Computed values

Calculations on Ag2SrS2 (space group P-3m1, No. 164) with DD-r²SCANH yield a computed band-gap energy of 2.24 eV.
With DFT-PBEsol, we obtain for Pd3ScMg2 (space group P4/mmm, No. 123) an atomic volume of 16.2 Å3/atom.
Calculations on AlZnBO4 (space group I-4, No. 82) (biaxial ε∥ = +1.6%, (001) plane) with DFT-r2SCAN (remark: without LO-TO splitting) yield a highest phonon wavenumber at q = 0 (without LO–TO splitting) of 931 cm-1.
With PET-OMAD-S (machine-learned potential), we obtain for MoPt2-type Pt2W (P = 4 GPa) a wavenumber of the lowest-lying optical phonon at the Brillouin zone centre (negative if imaginary) of 112.9 cm-1.
Calculations on Mo3N (space group P6_322, No. 182) with DFT-PBEsol yield an intrinsic resistivity at 300 K of 48.1 μΩ-cm.
Calculations on RhBiBr6 (space group C2, No. 5) with RS-DDH+SOC yield a computed band-gap energy of 2.59 eV.
Calculations on TiMg2GeO6 (space group R3, No. 146) with HSE06+BSE yield an Eb (lowest direct exciton) of 0.901 eV, a lowest bright exciton energy of 4.154 eV and a RI at 589 nm (incl. excitons) of 2.099.
With DFT-r2SCAN, we obtain for Mn3N (space group P-6m2, No. 187) an atomic volume of 9.0 Å3/atom.
With DFT (LDA), we obtain for Ga2InAl2As5 (space group Cm, No. 8) (biaxial ε∥ = +2.4%, (010) plane) (remark: doubtful: the gap is so narrow that the bands may be crossed or inverted) a computed band-gap energy of 0.12 eV.
Calculations on ordered Ge0.5Si0.5O2 (space group Cmmm, No. 65) (biaxial ε∥ = +0.8%, (010) plane) with vdW-DF2 yield a strain-induced change in total energy of 2.175 meV/atom and a mean biaxial stress (tension positive) of 5.017 GPa.
Calculations on InScY2N4 (space group P4mm, No. 99) with DFT-HSE06 yield a computed band-gap energy of 1.46 eV.
Calculations on GaHfCo2 (space group P4/mmm, No. 123) (biaxial ε∥ = +1.5%, (001) plane) with DFT-r2SCAN yield a computed band-gap energy of 0.00 eV.